Simulation summary

HSE12s gives CMo2Pt (P-3m1) a computed bandgap energy of 0.0 eV. LDA gives the SSe2Sr3 (11-20) surface (P-3m1) (t_film = 4.3 Å) a computed bandgap energy of 2.9 eV.